DFT results

TiSi2 (Fddd), neutral vacant titanium site (Va_{Ti}) by PBEsol on r2SCAN geometries (remark: not checked against measurements) → formation energy (against bulk Ti) 4.15 eV
CH3N adsorbed on the Ni(111) surface by optB88-vdW//rev-vdW-DF2 (remark: the same calculation in rev-vdW-DF2 missed its lab check) → formation energy (against CH4(g), NH3(g) and H2(g)) 0.40 eV
H* on Ru(0001) with 3.9 pre-adsorbed CN* per nm², 1.02 nm² cell by optB88-vdW//rev-vdW-DF2 (remark: the same calculation in rev-vdW-DF2 missed its lab check on clean surfaces) → formation energy (against H2(g)) -0.42 eV, change in adsorption energy from the clean surface (positive if weaker) 0.14 eV
fluorine substituting for oxygen in amorphous indium gallium zinc oxide (In:Ga:Zn = 2:3:1), at an O site originally bonded to Ga at 1.95 Å, Ga at 2.12 Å, In at 2.13 Å, In at 2.30 Å, Fermi level at the conduction band minimum, against ½F2 and ½O2 by DD-PBE0 (remark: a learned potential made the glass; not checked against measurements; one site in one model) → formation energy (charge +1) -0.26 eV, formation energy (charge -1) -0.12 eV
CH3CH(CH2)CH3(ads) on IrAl(110) with Al/Ir termination by RPBE//rev-vdW-DF2 (remark: the same calculation in rev-vdW-DF2 missed its lab check) → formation energy (against CH4(g) and H2(g)) 3.38 eV
Rh(CO)2 adsorbed on Rh(211) by RPBE//rev-vdW-DF2 (remark: the same calculation in rev-vdW-DF2 missed its lab check) → formation energy (against Rh(s), CH4(g), H2O(g) and H2(g)) 2.50 eV
cyclo-CCCHCHCH adsorbed on the Al/Ni-terminated NiAl(110) surface by optB88-vdW//rev-vdW-DF2 (remark: the same calculation in rev-vdW-DF2 missed its lab check) → formation energy (against CH4(g) and H2(g)) 6.41 eV
SiH2 adsorbed on the Pt(111) surface by RPBE//rev-vdW-DF2 (remark: the same calculation in rev-vdW-DF2 missed its lab check) → formation energy (against SiH4(g) and H2(g)) -1.35 eV
water interstitial (H2O or 2 OH) in amorphous In-Ga-Zn oxide of atomic ratio In:Ga:Zn = 2:1:2, at a site beside a void where it rests at charge 0 as two hydroxyls, with O bonded to Zn at 2.09 Å, In at 2.25 Å, In at 2.29 Å, and O bonded to Zn at 1.95 Å, In at 2.30 Å, Fermi level at the conduction band minimum, against water vapour by hybrid DFT (HSE06) (remark: a learned potential made the glass; not checked against measurements, and a related check on crystals missed; without dispersion; one site in one model) → formation energy (charge 0) -1.14 eV
interstitial chlorine in amorphous InGaZnO4, at a site where it rests at charge -1 as a chloride ion, with Cl bonded to In at 2.65 Å, Zn at 2.75 Å, Zn at 2.75 Å, In at 2.95 Å, Fermi level at the conduction band minimum, against ½Cl2 by DFT (r2SCAN) (remark: a learned potential made the glass; not checked against measurements; one site in one model) → formation energy (charge -1) -1.06 eV
CFCO adsorbed on the Cu(111) surface by optB88-vdW//rev-vdW-DF2 (remark: the same calculation in rev-vdW-DF2 missed its lab check) → formation energy (against H2O(g), CH4(g), HF(g) and H2(g)) 5.03 eV
PH adsorbed on Si-terminated PtSi(011) (axes b < a < c) by r2SCAN+rVV10//rev-vdW-DF2 (remark: the same calculation in rev-vdW-DF2 missed its lab check) → formation energy (against PH3(g) and H2(g)) -0.67 eV